DFT results

When AgIrO4 (space group P-1) is calculated with r2SCAN, the largest local spin moment inside an integration sphere is 0.53 μB.
We ran r2SCAN on TlCdAlF6 (thallium cadmium aluminum fluoride) (space group Imma) and found that its density of states effective mass for electrons is 1.7 mₑ, its NC (300 K) is 5.5e+19 cm⁻³, its energy distance from the lowest conduction band to the next is 1.28 eV, its mh* is 6.6 mₑ, its density of states effective mass of holes is 12 mₑ and its Nv at 300 K is 1e+21 cm⁻³.
We ran r2SCAN on intermetallic Hf2Ni7 (space group C2/m) and found that its bare intraband plasma frequency ħω_p is 3.45 eV, its minimum unscreened plasma energy over polarizations is 3.31 eV, its lowest plasmon energy is 15.99 eV, its plasmonic quality factor −ε1/ε2 at 633 nm is 0.28, its solar absorptance of an opaque sample is 37 % and its daylight transmittance of a 10 nm film is 22 %.
When Mn2CoInN (manganese cobalt indium nitride) (space group P4/mmm) is calculated with r2SCAN, the abs(CQ) for Co is 56.8 MHz, the highest NQR transition frequency for Co is 11.7 MHz, the In-site Vzz is -2.36 ×10²¹ V/m², the EFG asymmetry (In) is 0.35, the abs(CQ) for In is 44.0 MHz and the highest NQR transition frequency for In is 7.26 MHz.